First-principles data

At the r2SCAN+rVV10 level, Pbcn-phase HfO₂ with Sr and Ta substituting 3.12% and 6.25% of the cations, respectively (σ = 0, single SQS configuration, Hf₂₉Ta₂SrO₆₄) shows a mean qB(Ta) of 3.05 e, a mean qB(Hf) of 2.74 e, a mean qB(Sr) of 1.60 e and a mean qB(O) of -1.36 e.